Calculated properties

ThGe₂O₆ (P-31m, no. 162) by DFT-r2SCAN => average volume per atom 11.9 Å3/atom
protonated cadmium-substituted AlAsO₄ with the CHA topology by PBE-D3 => binding energy E_b of adsorbed NH₃ 140 kJ mol⁻¹, binding energy E_b of adsorbed H₂O 82.0 kJ mol⁻¹, binding energy E_b of adsorbed PH₃ 102 kJ mol⁻¹, maximum diameter of a sphere that can diffuse through 2.7 Å
(111)-oriented silicon with 66.7% H and 33.3% I surface coverage at +0.7% strain by DFT-HSE06 => ionisation potential 5.40 eV, electron affinity energy 4.32 eV
Tl₆Rh₇La₄ (Im-3m, no. 229) by DFT-r2SCAN => average volume per atom 21.8 Å3/atom
AlGa (P3m1, no. 156) by DFT-r2SCAN => average volume per atom 16.8 Å3/atom
TaAlN₂ (P6₃/mmc, no. 194) by DFT-HSE06 => calculated E_g^dir 2.20 eV
B(C(F)F)Cl₂ (reaction temp. 100 deg C) by B3LYP-D3(BJ) => E_TS(oxide) 0.12 eV, reaction energy E_rxn on the oxide substrate -0.73 eV
ZnLa₃O₅Cl (P4/nmm, no. 129) by DFT-r2SCAN => total magnetic moment per atom 0.00 μB/atom